We ran DFT-r2SCAN on the (101̄0) surface of trigonal Ga₆P₅As (P31m) (17.4 Å thick film) and found that its γ_surf is 0.80 J/m².

When triclinic Fe₈NiGa₃ (P1) (closely spaced dopants) is calculated with SevenNet-l3i5 (machine-learned potential) (remark: doubtful: the cells may differ in a second way, such as a distortion that only some of them made, so their differences needn't come from the stated change), the E(pair) − E(isolated defects) is 0.095 eV.

We ran DFT-PBEsol on the (110) surface of tetragonal Zr₂NbPd (P4/mmm) (7.1 Å thick film) and found that its calculated band-gap energy is 0.00 eV.

When a neutral Mg antisite on the Au site (site 4 of 5) in tetragonal MgAu₁₄Al (P4/mmm) (32-site supercell, all Δμ = 0 relative to the elemental phases) is calculated with DFT-HSE06 (remark: doubtful: it includes the strain energy of another functional's geometry), the E_form is -0.87 eV.

We ran DFT-PBEsol on the neutral F vacancy (site 2 of 2) in tetragonal AgVF₆ (P4₂/mcm) (32-site supercell, all Δμ = 0 relative to the elemental phases) (remark: doubtful) and found that its E_form is 2.76 eV.

We ran BEEF-vdW on a (010) thin film of Sc₃Ta₂NbC₆ (thickness ≈ 14 Å, indexed as {11-20} in the underlying hexagonal cell) and found that its vacuum work function is 4.07 eV.

When the (110) surface of monoclinic In₅S₇ (C2/m) (3.6 Å thick film) is calculated with MS-B86bl, the vacuum work function is 4.80 eV.

When U2Ni2Sn (P4/mbm) is calculated with HISS, the density of states within about 0.4 eV of the Fermi energy is 0.628 states/eV per atom, the electron spin polarization in an energy window around EF is 9.95 % and the maximum spin magnetic moment on a single atom is 1.837 μB.

We ran DFT-HSE06 on the (010) surface of Sc4CP2 (Pbam) (5.2 Å film) and found that its vacuum work function is 2.97 eV.

When Co at the Sn position (6-fold site) in monoclinic tritin tetroxide (Sn₃O₄) (P2₁/c) (substitution level 1/12) is calculated with r2SCAN+rVV10, the ΔE_sub is 3.32 eV.

When tetragonal AgCd₂BSe₄ (I4̄) is calculated with PET-MAD-S 1.6 (machine-learned potential), the ΔEf is -0.43 eV per atom.

We ran DFT-HSE06 on Ge at the Sb position (site 5 of 6) in monoclinic InGaSb₂ (Pm) (substitution level 1/12) and found that its calculated electronic gap between occupied and empty levels is 0.000 eV.